{"formula": "amorphous indium-gallium oxide (1:5 In:Ga)", "case": "O atom (bonded to 1 In and 2 Ga; 3.96 Å from the defect) at an O vacancy holding two H (charge +2; as one H on metal and a hydroxyl; the missing O was bonded to 1 In and 2 Ga; nearest metals Ga at 1.8 Å, Ga at 1.9 Å, In at 2.3 Å, Ga at 3.1 Å and Ga at 3.3 Å)", "xc": "HSE06 on r2SCAN geometries", "remark": "such values missed their lab check; a learned potential made the glass", "¹⁷O quadrupole coupling C_Q (eQV_zz/h) [MHz]": 4.59}
{"formula": "amorphous oxide with a metal composition of In:Ga:Zn = 2:1:3", "case": "O atom (bonded to 4 Zn; 3.30 Å from the defect) at an O vacancy holding one H (charge -1; as H on metal; the missing O was bonded to 1 Ga and 3 Zn; nearest metals Ga at 1.8 Å, Zn at 1.9 Å, Zn at 2.5 Å, Zn at 2.9 Å and Zn at 3.3 Å)", "xc": "r2SCAN", "remark": "such values missed their lab check; a learned potential made the glass; it may ionize in a larger cell; metals trap two of the electrons, and in HSE06 such forms are almost never as stable as charge +1", "¹⁷O quadrupole coupling C_Q (eQV_zz/h) [MHz]": 2.75, "quadrupolar asymmetry": 0.31}
{"formula": "amorphous oxide with a metal composition of In:Ga:Zn = 5:1:3", "case": "O atom (of a hydroxyl; neighbours In at 2.24 Å (which has 5 O), In at 2.25 Å (6 O), In at 2.26 Å (5 O); H at 1.023 Å; 1.02 Å from the defect) at an O vacancy holding two H (charge +2; as one H on metal and a hydroxyl; the missing O was bonded to 2 In and 2 Zn; nearest metals In at 1.9 Å, Zn at 2.1 Å, Zn at 2.2 Å, In at 2.6 Å and Zn at 3.7 Å)", "xc": "HSE06 on r2SCAN geometries", "remark": "such values missed their lab check; a learned potential made the glass", "¹⁷O quadrupole coupling C_Q (eQV_zz/h) [MHz]": -3.10, "quadrupolar asymmetry": 0.81}
{"formula": "amorphous oxide with a metal composition of In:Ga:Zn = 3:2:1", "case": "O atom (bonded to 1 In and 2 Ga at 1.84 to 2.24 Å), defect-free, quenched sample 6", "xc": "r2SCAN with semicore states", "remark": "such values missed their lab check; a learned potential made the glass", "¹⁷O quadrupole coupling C_Q (eQV_zz/h) [MHz]": 5.06}
{"formula": "amorphous gallium-zinc oxide (2:1 Ga:Zn)", "case": "O atom (bonded to 2 Ga and 1 Zn; 3.56 Å from the defect) at interstitial H (charge -1; as H on metal; nearest metals Ga at 1.6 Å, Ga at 2.7 Å, Zn at 2.8 Å, Zn at 3.0 Å and Ga at 3.0 Å)", "xc": "HSE06 on r2SCAN geometries", "remark": "such values missed their lab check; a learned potential made the glass; usually not the lowest form at this charge; includes a lasting rearrangement of the glass", "¹⁷O quadrupole coupling C_Q (eQV_zz/h) [MHz]": 4.73}
{"formula": "amorphous In-Ga oxide (In:Ga = 1:1)", "case": "O atom (bonded to 2 In and 1 Ga at 1.87 to 2.12 Å), defect-free, quenched sample 8", "xc": "r2SCAN with semicore states", "remark": "such values missed their lab check; a learned potential made the glass", "¹⁷O quadrupole coupling C_Q (eQV_zz/h) [MHz]": 6.29}
{"formula": "amorphous gallium-zinc oxide (5:1 Ga:Zn)", "case": "O atom (bonded to 2 Ga and 1 Zn; 2.66 Å from the defect) at an O vacancy holding one H (charge +1; as H on metal; the missing O was bonded to 3 Ga; nearest metals Ga at 1.9 Å, Ga at 2.0 Å, Ga at 2.3 Å, Ga at 3.4 Å and Ga at 3.4 Å)", "xc": "LAK on r2SCAN geometries", "remark": "such values missed their lab check; a learned potential made the glass", "¹⁷O quadrupole coupling C_Q (eQV_zz/h) [MHz]": 5.34}
{"formula": "a-InGaZnO4 (low density, 4.75 g/cc)", "case": "O atom (bonded to 1 In and 3 Zn; 3.33 Å from the defect) at an O vacancy (charge +2; the missing O was bonded to 1 In and 3 Zn; nearest metals Zn at 2.0 Å, Zn at 2.5 Å, In at 2.5 Å, Zn at 2.9 Å and Zn at 3.2 Å)", "xc": "LAK on r2SCAN geometries", "remark": "such values missed their lab check; a learned potential made the glass", "¹⁷O quadrupole coupling C_Q (eQV_zz/h) [MHz]": -1.35}
{"formula": "amorphous oxide with a metal composition of In:Ga:Zn = 1:4:1", "case": "O atom (bonded to 2 Ga and 1 Zn; 3.48 Å from the defect) at interstitial H (charge +1; as a hydroxyl; nearest metals Ga at 2.3 Å, Ga at 2.6 Å, In at 2.7 Å, Zn at 3.0 Å and Ga at 3.2 Å)", "xc": "HSE06 on r2SCAN geometries", "remark": "such values missed their lab check; a learned potential made the glass", "¹⁷O quadrupole coupling C_Q (eQV_zz/h) [MHz]": 5.09}
{"formula": "amorphous In-Ga-Zn oxide (In:Ga:Zn = 1:3:2)", "case": "O atom (of a hydroxyl; neighbours Zn at 1.96 Å (which has 5 O), Zn at 2.03 Å (4 O), In at 2.56 Å (4 O); H at 0.974 Å; 0.97 Å from the defect) at interstitial H (charge -1; as a hydroxyl; nearest metals Zn at 2.4 Å, Zn at 2.4 Å, Zn at 2.4 Å, Ga at 2.6 Å and In at 2.7 Å)", "xc": "LAK on r2SCAN geometries", "remark": "such values missed their lab check; a learned potential made the glass; metals trap two of the electrons, and in HSE06 such forms are almost never as stable as charge +1; includes a lasting rearrangement of the glass", "¹⁷O quadrupole coupling C_Q (eQV_zz/h) [MHz]": -6.73, "quadrupolar asymmetry": 0.58}
{"formula": "amorphous indium-gallium oxide (1:2 In:Ga)", "case": "O atom (bonded to 3 Ga at 1.84 to 1.96 Å), defect-free, quenched sample 8", "xc": "LAK on r2SCAN geometries", "remark": "such values missed their lab check; a learned potential made the glass", "¹⁷O quadrupole coupling C_Q (eQV_zz/h) [MHz]": 5.73}
{"formula": "amorphous indium-zinc oxide (1:5 In:Zn)", "case": "O atom (bonded to 1 In and 3 Zn; 3.96 Å from the defect) at interstitial H (charge +1; as a hydroxyl; nearest metals Zn at 2.3 Å, Zn at 2.4 Å, In at 2.5 Å, In at 2.7 Å and Zn at 2.9 Å)", "xc": "LAK on r2SCAN geometries", "remark": "such values missed their lab check; a learned potential made the glass", "¹⁷O quadrupole coupling C_Q (eQV_zz/h) [MHz]": 2.23}
{"formula": "amorphous oxide with a metal composition of In:Ga:Zn = 2:3:1", "case": "O atom (bonded to 1 In, 1 Ga and 1 Zn; 3.92 Å from the defect) at an O vacancy (charge 0; the missing O was bonded to 2 In and 1 Ga; nearest metals Ga at 1.5 Å, In at 2.4 Å, In at 2.5 Å, Zn at 2.9 Å and Ga at 2.9 Å)", "xc": "HSE06 on r2SCAN geometries", "remark": "such values missed their lab check; a learned potential made the glass", "¹⁷O quadrupole coupling C_Q (eQV_zz/h) [MHz]": 5.00}
{"formula": "amorphous indium-gallium oxide (2:1 In:Ga)", "case": "O atom (bonded to 2 In and 1 Ga; 2.56 Å from the defect) at an O vacancy with one H 4.4 Å away (charge +1; as H on metal; the missing O was bonded to 1 In and 2 Ga; the metals nearest to the vacant site are Ga at 2.1 Å, Ga at 2.5 Å, In at 2.7 Å, In at 3.1 Å and Ga at 3.2 Å)", "xc": "LAK on r2SCAN geometries", "remark": "such values missed their lab check; a learned potential made the glass", "¹⁷O quadrupole coupling C_Q (eQV_zz/h) [MHz]": 4.53}
{"formula": "amorphous indium-zinc oxide (1:1 In:Zn)", "case": "O atom (bonded to 2 In and 1 Zn; 2.74 Å from the defect) at an O vacancy holding one H (charge +1; as H on metal; the missing O was bonded to 2 In and 2 Zn; nearest metals Zn at 1.9 Å, In at 2.1 Å, Zn at 2.6 Å, In at 3.0 Å and In at 3.6 Å)", "xc": "HSE06 on r2SCAN geometries", "remark": "such values missed their lab check; a learned potential made the glass", "¹⁷O quadrupole coupling C_Q (eQV_zz/h) [MHz]": 3.54}
{"formula": "amorphous oxide with a metal composition of In:Ga:Zn = 3:1:1", "case": "O atom (bonded to 3 In; 3.56 Å from the defect) at an O vacancy holding one H (charge -1; as H on metal; the missing O was bonded to 3 In and 1 Ga; nearest metals Ga at 1.6 Å, In at 1.8 Å, In at 2.3 Å, In at 2.7 Å and In at 3.4 Å)", "xc": "r2SCAN", "remark": "such values missed their lab check; a learned potential made the glass; metals trap two of the electrons, and in HSE06 such forms are almost never as stable as charge +1", "¹⁷O quadrupole coupling C_Q (eQV_zz/h) [MHz]": 4.75, "quadrupolar asymmetry": 0.30}